Relaxed structures from a DFT study of the reaction O-AlMeCl* + H2O → O-AlCl(OH)* + CH4 (co-reactant's ligand exchange; following O-H* + AlMe2Cl → O-AlMeCl* + CH4; the grafted Al is bonded to two O and one OH of the surface) on hydroxylated monoclinic HfO2(001), with 7.6 bridging OH per nm²

They can include metastable forms, forms that only their symmetry keeps from distorting, and reference structures, such as a clean host or a free molecule. Many lattices were held, and may come from another functional. Learned potentials proposed many of the starting structures, and made any amorphous part.

A slab (1 Al, 1 C, 1 Cl, 20 H, 32 Hf and 73 O atoms), relaxed in r2SCAN+rVV10 with the first 36 atoms held:
128
Lattice="10.179 0 0 0 10.3684 0 0 0 27.5" pbc="T T F"
H 3.292 1.962 6
H 8.381 1.962 6.001
H 3.289 7.146 6
H 8.379 7.145 6
O 3.831 1.323 6.473
O 8.92 1.324 6.473
O 3.829 6.508 6.472
O 8.919 6.507 6.472
H 0.565 0.193 6.641
H 5.654 0.192 6.641
H 0.564 5.377 6.64
H 5.653 5.374 6.643
O 4.339 3.886 6.775
O 9.429 3.885 6.775
O 4.34 9.07 6.774
O 9.429 9.07 6.774
O 1.188 0.791 7.1
O 6.277 0.791 7.099
O 1.187 5.975 7.099
O 6.276 5.973 7.1
Hf 2.993 4.966 7.691
Hf 8.083 4.966 7.691
Hf 2.994 10.15 7.691
Hf 8.083 10.15 7.691
Hf 5.069 2.406 7.925
Hf 10.158 2.406 7.924
Hf 5.069 7.59 7.924
Hf 10.158 7.59 7.924
O 1.733 3.438 8.218
O 6.823 3.437 8.218
O 1.733 8.621 8.218
O 6.823 8.621 8.218
O 3.591 1.225 9.029
O 8.681 1.225 9.029
O 3.592 6.409 9.028
O 8.681 6.409 9.028
O 4.032 3.885 9.311
O 9.123 3.888 9.313
O 4.035 9.07 9.302
O 9.122 9.071 9.305
O 5.906 1.641 9.824
O 0.811 1.651 9.83
O 0.81 6.831 9.837
O 5.906 6.822 9.82
Hf 2.458 2.778 10.201
Hf 7.553 2.769 10.198
Hf 2.466 7.957 10.194
Hf 7.551 7.955 10.191
Hf 4.694 0.218 10.648
Hf 9.785 0.219 10.647
Hf 4.698 5.401 10.648
Hf 9.795 5.398 10.662
O 6.386 4.253 10.945
O 1.298 9.449 10.928
O 6.377 9.436 10.943
O 1.304 4.266 10.952
O 3.125 1.331 11.595
O 8.217 1.328 11.592
O 3.131 6.508 11.594
O 8.22 6.515 11.599
O 3.623 3.845 11.882
O 8.708 3.838 11.882
O 3.618 9.021 11.854
O 8.701 9.032 11.856
O 0.359 0.899 12.518
O 5.448 0.915 12.512
O 0.352 6.074 12.548
O 5.469 6.099 12.498
Hf 7.138 4.943 12.81
Hf 2.07 4.953 12.844
Hf 2.055 10.13 12.799
Hf 7.136 10.142 12.805
Hf 9.359 7.595 13.244
Hf 4.269 2.397 13.269
Hf 9.384 2.388 13.272
Hf 4.273 7.561 13.255
O 0.878 3.494 13.616
O 5.948 3.506 13.622
O 0.849 8.687 13.591
O 5.93 8.707 13.637
O 2.702 1.278 14.162
O 7.804 1.27 14.155
O 2.72 6.475 14.164
O 7.786 6.461 14.177
O 3.162 9.128 14.4
O 8.24 9.13 14.415
O 8.268 3.934 14.458
O 3.194 3.957 14.478
O 5.005 1.693 15.215
O 10.094 1.746 15.249
O 5.02 6.889 15.19
O 10.034 6.976 15.23
Hf 1.694 2.751 15.536
Hf 6.703 2.761 15.525
Hf 1.664 7.932 15.501
Hf 6.734 7.951 15.493
Hf 8.899 5.395 15.721
Hf 3.732 0.18 15.772
Hf 8.824 0.225 15.776
Hf 3.772 5.399 15.92
O 0.47 4.403 16.263
O 0.465 9.58 16.309
O 5.563 9.56 16.312
O 5.569 4.278 16.399
H 1.111 5.092 16.616
O 2.187 6.376 16.624
O 2.391 1.253 16.707
O 7.51 1.344 16.715
H 1.095 10.197 16.742
O 7.441 6.385 16.751
H 6.172 10.125 16.826
O 2.928 8.945 16.93
O 7.985 8.984 16.929
O 2.864 3.808 17.02
O 7.966 3.949 17.054
H 3.365 3.181 17.549
H 3.46 8.334 17.459
H 8.447 8.428 17.565
H 8.37 3.357 17.699
Al 6.543 5.107 17.678
H 10.135 7.474 18.135
Cl 4.717 6.444 18.229
H 10.032 5.758 18.628
C 9.906 6.791 18.957
O 6.892 4.61 19.29
H 8.888 6.929 19.321
H 0.44 6.985 19.758
H 6.349 4.933 20.009

A slab (1 Al, 1 C, 1 Cl, 20 H, 32 Hf and 73 O atoms), relaxed in r2SCAN+rVV10 with the first 36 atoms held:
128
Lattice="10.179 0 0 0 10.3684 0 0 0 27.5" pbc="T T F"
H 3.292 1.962 6
H 8.381 1.962 6.001
H 3.289 7.146 6
H 8.379 7.145 6
O 3.831 1.323 6.473
O 8.92 1.324 6.473
O 3.829 6.508 6.472
O 8.919 6.507 6.472
H 0.565 0.193 6.641
H 5.654 0.192 6.641
H 0.564 5.377 6.64
H 5.653 5.374 6.643
O 4.339 3.886 6.775
O 9.429 3.885 6.775
O 4.34 9.07 6.774
O 9.429 9.07 6.774
O 1.188 0.791 7.1
O 6.277 0.791 7.099
O 1.187 5.975 7.099
O 6.276 5.973 7.1
Hf 2.993 4.966 7.691
Hf 8.083 4.966 7.691
Hf 2.994 10.15 7.691
Hf 8.083 10.15 7.691
Hf 5.069 2.406 7.925
Hf 10.158 2.406 7.924
Hf 5.069 7.59 7.924
Hf 10.158 7.59 7.924
O 1.733 3.438 8.218
O 6.823 3.437 8.218
O 1.733 8.621 8.218
O 6.823 8.621 8.218
O 3.591 1.225 9.029
O 8.681 1.225 9.029
O 3.592 6.409 9.028
O 8.681 6.409 9.028
O 4.035 3.886 9.311
O 9.121 3.887 9.315
O 4.038 9.07 9.298
O 9.12 9.071 9.305
O 5.907 1.641 9.82
O 0.808 1.657 9.831
O 0.808 6.837 9.838
O 5.908 6.82 9.822
Hf 2.459 2.779 10.199
Hf 7.549 2.773 10.2
Hf 2.467 7.957 10.191
Hf 7.55 7.956 10.192
Hf 4.694 0.218 10.644
Hf 9.781 0.223 10.646
Hf 4.704 5.398 10.654
Hf 9.796 5.397 10.659
O 1.313 4.277 10.938
O 6.375 9.436 10.942
O 1.301 9.46 10.91
O 6.387 4.25 10.963
O 3.128 1.333 11.591
O 8.211 1.335 11.594
O 3.134 6.507 11.598
O 8.217 6.515 11.605
O 3.617 9.019 11.842
O 3.627 3.844 11.883
O 8.71 3.848 11.892
O 8.694 9.037 11.857
O 0.346 0.894 12.519
O 5.452 0.918 12.507
O 0.354 6.065 12.538
O 5.471 6.095 12.51
Hf 2.069 4.946 12.839
Hf 7.15 4.947 12.836
Hf 2.053 10.138 12.78
Hf 7.135 10.141 12.805
Hf 4.266 7.558 13.247
Hf 9.353 7.581 13.233
Hf 4.277 2.399 13.27
Hf 9.376 2.399 13.274
O 0.906 3.452 13.572
O 5.954 3.509 13.642
O 0.85 8.684 13.556
O 5.926 8.706 13.632
O 2.712 1.273 14.152
O 7.8 1.267 14.159
O 2.71 6.471 14.172
O 7.775 6.473 14.2
O 3.156 9.132 14.374
O 8.243 9.115 14.435
O 3.199 3.959 14.482
O 8.276 3.95 14.492
O 5.016 1.68 15.212
O 10.091 1.734 15.237
O 4.979 6.908 15.195
O 10.038 6.982 15.165
Hf 1.7 2.725 15.506
Hf 6.705 2.776 15.532
Hf 1.658 7.94 15.453
Hf 6.705 7.941 15.493
Hf 3.738 0.168 15.76
Hf 8.831 0.216 15.755
Hf 8.896 5.454 15.808
Hf 3.738 5.405 15.939
O 0.458 4.337 16.163
O 0.486 9.583 16.27
O 5.577 9.588 16.337
O 5.517 4.252 16.425
H 1.098 5 16.538
O 2.1 6.367 16.632
H 6.204 10.295 16.62
O 2.393 1.232 16.698
O 7.482 1.293 16.716
O 7.301 6.366 16.736
H 1.117 10.21 16.69
O 2.946 8.915 16.89
O 8.052 8.93 16.94
O 2.818 3.804 17.021
O 7.928 3.926 17.067
H 3.463 8.307 17.44
H 3.339 3.184 17.539
H 8.399 3.346 17.673
Al 6.483 5.084 17.722
H 0.53 6.42 17.741
O 9.733 6.309 17.802
H 9.348 7.202 17.836
H 7.657 9.107 17.801
Cl 4.604 6.463 18.219
C 6.74 4.665 19.619
H 7.585 4.005 19.845
H 5.843 4.202 20.046
H 6.894 5.587 20.192

A slab (1 Al, 1 C, 1 Cl, 20 H, 32 Hf and 73 O atoms), relaxed in r2SCAN+rVV10 with the first 36 atoms held:
128
Lattice="10.179 0 0 0 10.3684 0 0 0 27.5" pbc="T T F"
H 3.292 1.962 6
H 8.381 1.962 6.001
H 3.289 7.146 6
H 8.379 7.145 6
O 3.831 1.323 6.473
O 8.92 1.324 6.473
O 3.829 6.508 6.472
O 8.919 6.507 6.472
H 0.565 0.193 6.641
H 5.654 0.192 6.641
H 0.564 5.377 6.64
H 5.653 5.374 6.643
O 4.339 3.886 6.775
O 9.429 3.885 6.775
O 4.34 9.07 6.774
O 9.429 9.07 6.774
O 1.188 0.791 7.1
O 6.277 0.791 7.099
O 1.187 5.975 7.099
O 6.276 5.973 7.1
Hf 2.993 4.966 7.691
Hf 8.083 4.966 7.691
Hf 2.994 10.15 7.691
Hf 8.083 10.15 7.691
Hf 5.069 2.406 7.925
Hf 10.158 2.406 7.924
Hf 5.069 7.59 7.924
Hf 10.158 7.59 7.924
O 1.733 3.438 8.218
O 6.823 3.437 8.218
O 1.733 8.621 8.218
O 6.823 8.621 8.218
O 3.591 1.225 9.029
O 8.681 1.225 9.029
O 3.592 6.409 9.028
O 8.681 6.409 9.028
O 4.036 3.886 9.311
O 9.121 3.888 9.316
O 4.037 9.069 9.299
O 9.12 9.071 9.301
O 5.907 1.64 9.821
O 0.808 1.658 9.831
O 0.807 6.837 9.84
O 5.908 6.819 9.821
Hf 2.459 2.78 10.199
Hf 7.55 2.773 10.2
Hf 2.468 7.955 10.192
Hf 7.551 7.956 10.19
Hf 4.693 0.218 10.644
Hf 9.783 0.22 10.644
Hf 4.704 5.399 10.655
Hf 9.796 5.397 10.661
O 1.315 4.281 10.936
O 6.372 9.433 10.942
O 1.301 9.456 10.912
O 6.387 4.25 10.961
O 3.126 1.332 11.589
O 8.212 1.332 11.594
O 3.131 6.505 11.603
O 8.218 6.516 11.605
O 3.616 9.016 11.846
O 8.696 9.033 11.846
O 3.627 3.845 11.883
O 8.71 3.844 11.89
O 0.347 0.888 12.514
O 5.451 0.921 12.504
O 0.35 6.064 12.548
O 5.473 6.099 12.508
Hf 2.066 4.945 12.841
Hf 7.153 4.95 12.832
Hf 2.054 10.135 12.78
Hf 7.134 10.142 12.802
Hf 9.351 7.589 13.235
Hf 4.282 2.402 13.266
Hf 9.376 2.39 13.273
Hf 4.264 7.553 13.256
O 0.914 3.435 13.556
O 5.953 3.519 13.639
O 0.848 8.687 13.569
O 5.91 8.714 13.641
O 2.723 1.268 14.148
O 7.791 1.274 14.16
O 2.704 6.469 14.185
O 7.781 6.473 14.199
O 3.154 9.129 14.382
O 8.231 9.131 14.4
O 3.202 3.958 14.483
O 8.281 3.954 14.49
O 5.018 1.691 15.212
O 10.106 1.709 15.222
O 4.983 6.893 15.203
O 10.032 6.993 15.188
Hf 1.706 2.706 15.491
Hf 6.706 2.784 15.53
Hf 1.654 7.948 15.465
Hf 6.713 7.946 15.49
Hf 3.755 0.165 15.757
Hf 8.815 0.217 15.765
Hf 8.901 5.453 15.8
Hf 3.737 5.399 15.944
O 0.462 4.32 16.12
O 0.467 9.575 16.296
O 5.581 9.567 16.336
O 5.52 4.257 16.444
H 1.101 4.979 16.499
O 2.09 6.362 16.645
O 2.409 1.223 16.694
O 7.529 1.359 16.724
O 7.323 6.377 16.74
H 1.103 10.202 16.709
H 6.19 10.139 16.842
O 2.946 8.915 16.896
O 8.012 8.958 16.925
O 2.808 3.794 17.021
O 7.943 3.95 17.077
H 3.472 8.308 17.439
H 8.584 8.356 17.416
H 3.336 3.166 17.522
H 8.363 3.269 17.613
Al 6.491 5.109 17.725
H 0.66 6.355 17.687
O 9.849 6.32 17.798
Cl 4.59 6.425 18.24
H 9.653 5.907 18.648
C 6.866 4.782 19.627
H 7.775 4.207 19.844
H 6.039 4.242 20.104
H 6.938 5.732 20.171

A slab (1 Al, 1 C, 1 Cl, 20 H, 32 Hf and 73 O atoms), relaxed in r2SCAN+rVV10 with the first 36 atoms held:
128
Lattice="10.179 0 0 0 10.3684 0 0 0 27.5" pbc="T T F"
H 3.292 1.962 6
H 8.381 1.962 6.001
H 3.289 7.146 6
H 8.379 7.145 6
O 3.831 1.323 6.473
O 8.92 1.324 6.473
O 3.829 6.508 6.472
O 8.919 6.507 6.472
H 0.565 0.193 6.641
H 5.654 0.192 6.641
H 0.564 5.377 6.64
H 5.653 5.374 6.643
O 4.339 3.886 6.775
O 9.429 3.885 6.775
O 4.34 9.07 6.774
O 9.429 9.07 6.774
O 1.188 0.791 7.1
O 6.277 0.791 7.099
O 1.187 5.975 7.099
O 6.276 5.973 7.1
Hf 2.993 4.966 7.691
Hf 8.083 4.966 7.691
Hf 2.994 10.15 7.691
Hf 8.083 10.15 7.691
Hf 5.069 2.406 7.925
Hf 10.158 2.406 7.924
Hf 5.069 7.59 7.924
Hf 10.158 7.59 7.924
O 1.733 3.438 8.218
O 6.823 3.437 8.218
O 1.733 8.621 8.218
O 6.823 8.621 8.218
O 3.591 1.225 9.029
O 8.681 1.225 9.029
O 3.592 6.409 9.028
O 8.681 6.409 9.028
O 4.036 3.886 9.311
O 9.121 3.888 9.316
O 4.037 9.07 9.298
O 9.12 9.071 9.301
O 5.907 1.64 9.82
O 0.808 1.658 9.831
O 0.807 6.838 9.841
O 5.908 6.818 9.821
Hf 2.459 2.78 10.199
Hf 7.55 2.773 10.2
Hf 2.468 7.955 10.193
Hf 7.551 7.956 10.19
Hf 4.693 0.218 10.644
Hf 9.782 0.221 10.644
Hf 4.704 5.399 10.655
Hf 9.796 5.398 10.661
O 1.315 4.282 10.936
O 6.372 9.433 10.942
O 1.301 9.456 10.912
O 6.387 4.25 10.961
O 3.126 1.333 11.59
O 8.212 1.332 11.594
O 3.132 6.506 11.603
O 8.218 6.516 11.604
O 3.617 9.017 11.845
O 8.696 9.033 11.846
O 3.627 3.845 11.883
O 8.71 3.844 11.891
O 0.346 0.887 12.515
O 5.451 0.922 12.505
O 0.351 6.064 12.548
O 5.473 6.1 12.508
Hf 2.067 4.945 12.842
Hf 7.153 4.949 12.832
Hf 2.054 10.136 12.78
Hf 7.134 10.143 12.802
Hf 9.351 7.589 13.234
Hf 4.282 2.402 13.267
Hf 9.377 2.39 13.273
Hf 4.264 7.554 13.256
O 0.915 3.435 13.557
O 5.952 3.52 13.641
O 0.85 8.686 13.568
O 5.91 8.714 13.64
O 2.723 1.269 14.149
O 7.792 1.274 14.16
O 2.704 6.47 14.185
O 7.782 6.473 14.197
O 3.154 9.13 14.382
O 8.231 9.132 14.399
O 3.203 3.959 14.484
O 8.281 3.954 14.489
O 5.017 1.692 15.214
O 10.105 1.712 15.225
O 4.984 6.893 15.202
O 10.032 6.996 15.188
Hf 1.707 2.708 15.493
Hf 6.706 2.785 15.532
Hf 1.654 7.948 15.464
Hf 6.714 7.947 15.488
Hf 3.754 0.166 15.757
Hf 8.815 0.218 15.765
Hf 8.902 5.453 15.798
Hf 3.739 5.399 15.945
O 0.467 4.329 16.118
O 0.467 9.576 16.295
O 5.58 9.566 16.336
O 5.523 4.258 16.45
H 1.106 5 16.482
O 2.089 6.359 16.643
O 2.409 1.224 16.695
O 7.529 1.36 16.724
O 7.325 6.38 16.736
H 1.102 10.201 16.71
H 6.189 10.137 16.843
O 2.945 8.914 16.896
O 8.011 8.96 16.924
O 2.81 3.794 17.023
O 7.944 3.952 17.077
H 3.471 8.309 17.439
H 8.584 8.357 17.413
H 3.342 3.166 17.52
H 8.368 3.272 17.612
Al 6.498 5.117 17.727
H 0.655 6.352 17.693
O 9.845 6.321 17.801
Cl 4.591 6.422 18.241
H 9.644 5.897 18.645
C 6.911 4.834 19.63
H 7.827 4.267 19.84
H 6.1 4.305 20.143
H 6.993 5.799 20.144

A slab (1 Al, 1 C, 1 Cl, 20 H, 32 Hf and 73 O atoms), relaxed in r2SCAN+rVV10 with the first 36 atoms held:
128
Lattice="10.179 0 0 0 10.3684 0 0 0 27.5" pbc="T T F"
H 3.292 1.962 6
H 8.381 1.962 6.001
H 3.289 7.146 6
H 8.379 7.145 6
O 3.831 1.323 6.473
O 8.92 1.324 6.473
O 3.829 6.508 6.472
O 8.919 6.507 6.472
H 0.565 0.193 6.641
H 5.654 0.192 6.641
H 0.564 5.377 6.64
H 5.653 5.374 6.643
O 4.339 3.886 6.775
O 9.429 3.885 6.775
O 4.34 9.07 6.774
O 9.429 9.07 6.774
O 1.188 0.791 7.1
O 6.277 0.791 7.099
O 1.187 5.975 7.099
O 6.276 5.973 7.1
Hf 2.993 4.966 7.691
Hf 8.083 4.966 7.691
Hf 2.994 10.15 7.691
Hf 8.083 10.15 7.691
Hf 5.069 2.406 7.925
Hf 10.158 2.406 7.924
Hf 5.069 7.59 7.924
Hf 10.158 7.59 7.924
O 1.733 3.438 8.218
O 6.823 3.437 8.218
O 1.733 8.621 8.218
O 6.823 8.621 8.218
O 3.591 1.225 9.029
O 8.681 1.225 9.029
O 3.592 6.409 9.028
O 8.681 6.409 9.028
O 4.036 3.886 9.311
O 9.121 3.888 9.316
O 4.037 9.069 9.299
O 9.12 9.071 9.301
O 5.907 1.64 9.821
O 0.808 1.657 9.831
O 0.807 6.837 9.84
O 5.908 6.819 9.821
Hf 2.459 2.779 10.199
Hf 7.55 2.773 10.2
Hf 2.469 7.955 10.193
Hf 7.551 7.956 10.19
Hf 4.693 0.218 10.644
Hf 9.782 0.22 10.643
Hf 4.704 5.398 10.655
Hf 9.796 5.397 10.661
O 1.315 4.281 10.936
O 6.372 9.433 10.942
O 1.301 9.456 10.912
O 6.387 4.25 10.961
O 3.126 1.332 11.589
O 8.212 1.332 11.594
O 3.132 6.505 11.603
O 8.218 6.515 11.606
O 3.617 9.016 11.846
O 8.696 9.033 11.846
O 3.627 3.845 11.883
O 8.71 3.844 11.891
O 0.346 0.887 12.514
O 5.451 0.921 12.504
O 0.35 6.063 12.548
O 5.473 6.099 12.509
Hf 2.066 4.944 12.841
Hf 7.153 4.949 12.833
Hf 2.054 10.135 12.78
Hf 7.134 10.141 12.802
Hf 9.35 7.589 13.235
Hf 4.281 2.402 13.265
Hf 9.376 2.389 13.272
Hf 4.265 7.553 13.256
O 0.915 3.433 13.555
O 5.953 3.517 13.639
O 0.849 8.685 13.568
O 5.91 8.713 13.642
O 2.723 1.267 14.148
O 7.791 1.273 14.16
O 2.704 6.468 14.185
O 7.78 6.472 14.2
O 3.154 9.128 14.382
O 8.231 9.13 14.399
O 3.202 3.957 14.483
O 8.281 3.953 14.49
O 5.018 1.689 15.211
O 10.106 1.708 15.222
O 4.983 6.893 15.203
O 10.032 6.993 15.188
Hf 1.707 2.704 15.491
Hf 6.706 2.782 15.529
Hf 1.654 7.946 15.464
Hf 6.713 7.945 15.491
Hf 3.755 0.164 15.757
Hf 8.815 0.215 15.765
Hf 8.9 5.452 15.8
Hf 3.737 5.398 15.943
O 0.463 4.321 16.117
O 0.467 9.574 16.295
O 5.581 9.566 16.337
O 5.52 4.255 16.443
H 1.102 4.981 16.494
O 2.09 6.36 16.644
O 2.409 1.221 16.694
O 7.528 1.357 16.724
O 7.323 6.375 16.742
H 1.103 10.199 16.711
H 6.191 10.142 16.838
O 2.946 8.913 16.896
O 8.013 8.956 16.924
O 2.807 3.793 17.022
O 7.944 3.949 17.078
H 3.47 8.307 17.441
H 8.588 8.354 17.412
H 3.336 3.165 17.521
H 8.363 3.266 17.613
Al 6.49 5.106 17.724
H 0.665 6.353 17.685
O 9.853 6.319 17.799
Cl 4.589 6.422 18.239
H 9.659 5.904 18.647
C 6.849 4.761 19.627
H 7.777 4.218 19.846
H 6.037 4.171 20.072
H 6.87 5.697 20.198

A slab (1 Al, 1 Cl, 16 H, 32 Hf and 73 O atoms), relaxed in r2SCAN+rVV10 with the first 36 atoms held:
123
Lattice="10.179 0 0 0 10.3684 0 0 0 27.5" pbc="T T F"
H 3.292 1.962 6
H 8.381 1.962 6.001
H 3.289 7.146 6
H 8.379 7.145 6
O 3.831 1.323 6.473
O 8.92 1.324 6.473
O 3.829 6.508 6.472
O 8.919 6.507 6.472
H 0.565 0.193 6.641
H 5.654 0.192 6.641
H 0.564 5.377 6.64
H 5.653 5.374 6.643
O 4.339 3.886 6.775
O 9.429 3.885 6.775
O 4.34 9.07 6.774
O 9.429 9.07 6.774
O 1.188 0.791 7.1
O 6.277 0.791 7.099
O 1.187 5.975 7.099
O 6.276 5.973 7.1
Hf 2.993 4.966 7.691
Hf 8.083 4.966 7.691
Hf 2.994 10.15 7.691
Hf 8.083 10.15 7.691
Hf 5.069 2.406 7.925
Hf 10.158 2.406 7.924
Hf 5.069 7.59 7.924
Hf 10.158 7.59 7.924
O 1.733 3.438 8.218
O 6.823 3.437 8.218
O 1.733 8.621 8.218
O 6.823 8.621 8.218
O 3.591 1.225 9.029
O 8.681 1.225 9.029
O 3.592 6.409 9.028
O 8.681 6.409 9.028
O 4.032 3.885 9.311
O 9.123 3.888 9.313
O 4.035 9.07 9.302
O 9.121 9.072 9.305
O 5.907 1.639 9.822
O 0.811 1.651 9.829
O 0.811 6.832 9.837
O 5.908 6.819 9.817
Hf 2.457 2.779 10.202
Hf 7.553 2.769 10.197
Hf 2.466 7.958 10.195
Hf 7.55 7.955 10.191
Hf 4.694 0.219 10.649
Hf 9.785 0.22 10.647
Hf 4.697 5.402 10.646
Hf 9.795 5.398 10.662
O 6.385 4.253 10.944
O 1.297 9.449 10.929
O 6.375 9.435 10.944
O 1.304 4.266 10.955
O 3.125 1.333 11.596
O 8.218 1.329 11.593
O 3.13 6.509 11.595
O 8.22 6.516 11.599
O 3.622 3.848 11.884
O 8.708 3.84 11.882
O 3.618 9.022 11.854
O 8.7 9.033 11.858
O 0.361 0.902 12.517
O 5.449 0.918 12.512
O 0.351 6.076 12.55
O 5.471 6.104 12.491
Hf 7.136 4.944 12.805
Hf 2.071 4.957 12.848
Hf 2.056 10.131 12.8
Hf 7.135 10.141 12.807
Hf 9.359 7.597 13.245
Hf 4.267 2.4 13.27
Hf 9.384 2.389 13.272
Hf 4.274 7.561 13.256
O 0.876 3.499 13.62
O 5.943 3.513 13.624
O 0.848 8.689 13.591
O 5.93 8.71 13.643
O 2.702 1.281 14.163
O 7.803 1.268 14.157
O 2.721 6.48 14.168
O 7.784 6.459 14.177
O 3.161 9.131 14.401
O 8.239 9.126 14.421
O 8.264 3.928 14.452
O 3.195 3.961 14.483
O 5.007 1.695 15.217
O 10.097 1.747 15.247
O 5.032 6.878 15.175
O 10.033 6.977 15.231
Hf 1.699 2.755 15.537
Hf 6.695 2.773 15.525
Hf 1.66 7.935 15.505
Hf 6.737 7.945 15.496
Hf 8.902 5.388 15.709
Hf 3.731 0.182 15.773
Hf 8.821 0.232 15.776
Hf 3.776 5.408 15.933
O 0.468 4.403 16.274
O 0.456 9.581 16.312
O 5.563 9.554 16.308
O 5.586 4.284 16.412
H 1.111 5.092 16.623
O 2.179 6.378 16.626
O 2.387 1.252 16.705
O 7.538 1.38 16.725
H 1.088 10.195 16.747
O 7.472 6.383 16.765
O 2.927 8.95 16.93
O 7.972 9.001 16.943
H 6.158 10.076 16.876
O 2.87 3.809 17.018
O 7.987 3.956 17.062
H 3.453 8.344 17.47
H 3.345 3.209 17.598
H 8.437 3.265 17.561
H 8.466 8.444 17.55
Al 6.548 5.119 17.707
Cl 4.733 6.471 18.187
O 6.732 4.741 19.371
H 7.412 4.157 19.704

A slab (1 Al, 1 Cl, 16 H, 32 Hf and 73 O atoms), relaxed in r2SCAN+rVV10 with the first 36 atoms held:
123
Lattice="10.179 0 0 0 10.3684 0 0 0 27.5" pbc="T T F"
H 3.292 1.962 6
H 8.381 1.962 6.001
H 3.289 7.146 6
H 8.379 7.145 6
O 3.831 1.323 6.473
O 8.92 1.324 6.473
O 3.829 6.508 6.472
O 8.919 6.507 6.472
H 0.565 0.193 6.641
H 5.654 0.192 6.641
H 0.564 5.377 6.64
H 5.653 5.374 6.643
O 4.339 3.886 6.775
O 9.429 3.885 6.775
O 4.34 9.07 6.774
O 9.429 9.07 6.774
O 1.188 0.791 7.1
O 6.277 0.791 7.099
O 1.187 5.975 7.099
O 6.276 5.973 7.1
Hf 2.993 4.966 7.691
Hf 8.083 4.966 7.691
Hf 2.994 10.15 7.691
Hf 8.083 10.15 7.691
Hf 5.069 2.406 7.925
Hf 10.158 2.406 7.924
Hf 5.069 7.59 7.924
Hf 10.158 7.59 7.924
O 1.733 3.438 8.218
O 6.823 3.437 8.218
O 1.733 8.621 8.218
O 6.823 8.621 8.218
O 3.591 1.225 9.029
O 8.681 1.225 9.029
O 3.592 6.409 9.028
O 8.681 6.409 9.028
O 4.032 3.885 9.311
O 9.124 3.888 9.313
O 4.035 9.07 9.302
O 9.122 9.071 9.304
O 5.906 1.641 9.824
O 0.811 1.651 9.829
O 0.81 6.832 9.837
O 5.906 6.822 9.82
Hf 2.458 2.778 10.202
Hf 7.553 2.77 10.197
Hf 2.466 7.957 10.196
Hf 7.551 7.955 10.191
Hf 4.694 0.219 10.649
Hf 9.786 0.219 10.646
Hf 4.696 5.402 10.648
Hf 9.795 5.398 10.662
O 6.385 4.254 10.944
O 1.298 9.449 10.929
O 6.377 9.436 10.942
O 1.303 4.266 10.954
O 3.125 1.333 11.596
O 8.218 1.329 11.591
O 3.13 6.509 11.596
O 8.22 6.516 11.599
O 3.622 3.847 11.883
O 8.708 3.839 11.881
O 3.619 9.022 11.855
O 8.701 9.032 11.856
O 0.36 0.9 12.518
O 5.448 0.915 12.513
O 5.468 6.1 12.498
O 0.351 6.075 12.55
Hf 7.136 4.943 12.807
Hf 2.07 4.955 12.847
Hf 2.056 10.131 12.801
Hf 7.136 10.142 12.804
Hf 9.359 7.596 13.245
Hf 4.268 2.398 13.27
Hf 9.385 2.389 13.27
Hf 4.274 7.563 13.258
O 0.875 3.499 13.621
O 5.947 3.506 13.619
O 0.848 8.688 13.593
O 5.933 8.706 13.638
O 2.7 1.279 14.163
O 7.805 1.271 14.154
O 2.723 6.477 14.17
O 7.785 6.46 14.177
O 3.161 9.129 14.401
O 8.241 9.129 14.416
O 8.265 3.93 14.451
O 3.193 3.96 14.481
O 5.004 1.697 15.215
O 10.094 1.749 15.249
O 5.026 6.891 15.192
O 10.033 6.977 15.234
Hf 1.694 2.755 15.539
Hf 6.702 2.762 15.524
Hf 1.662 7.935 15.507
Hf 6.737 7.952 15.496
Hf 8.902 5.388 15.71
Hf 3.733 0.182 15.772
Hf 8.823 0.229 15.775
Hf 3.773 5.403 15.924
O 0.47 4.408 16.274
O 0.463 9.581 16.313
O 5.569 9.565 16.308
O 5.577 4.287 16.394
H 1.113 5.096 16.625
O 2.186 6.38 16.631
O 2.39 1.255 16.706
O 7.505 1.343 16.712
H 1.093 10.197 16.748
O 7.468 6.391 16.76
H 6.176 10.136 16.819
O 2.934 8.95 16.93
O 7.986 8.991 16.938
O 2.868 3.809 17.02
O 7.97 3.945 17.044
H 3.459 8.343 17.471
H 8.492 8.424 17.525
H 3.359 3.19 17.567
H 8.381 3.371 17.702
Al 6.553 5.111 17.677
Cl 4.732 6.45 18.224
O 6.908 4.602 19.281
H 6.388 4.929 20.015
